Calculations on an Al_In center (site 1 of 8) in triclinic ordered InP0.75Sb0.25 in P1, no. 1 (1 in every 16 substituted) with PBEsol yield a substitution energy of -0.41 eV.
With r²SCAN, we obtain for monoclinic LaNa2SbTe2S2 in P2/m, no. 10 an energy of formation of -1.24 eV per atom.
Calculations on cubic AgF3 in Im-3, no. 204 with r²SCAN yield a lattice constant a of 8.122 Å.
Calculations on tetragonal AlSb in P4_2/mnm, no. 136 with r²SCAN yield a calculated smallest direct gap of 1.301 eV. In the lab, AlSb (F-43m) shows a smallest direct gap of 2.22 eV (300 K, optical).
Calculations on hexagonal NiSrO3 with TM yield a volume of 11.8 Å³ per atom.
With PBEsol, we obtain for a Ca_Mg center in tetragonal Ce2MgSi2 in P4/mbm, no. 127 (1 in every 6 substituted) a substitution energy of 0.34 eV.
Calculations on trigonal Sn2MgCa2BaO8 in P-3, no. 147 with MACE-MPA-0 (machine-learned potential) yield an energy of formation of -2.39 eV per atom.
With r²SCAN, we obtain for the (100) surface plane of tetragonal GaCr4 in I4/m, no. 87 (thickness t = 9.5 Å) (remark: doubtful) a net moment of 0.01 μB per atom.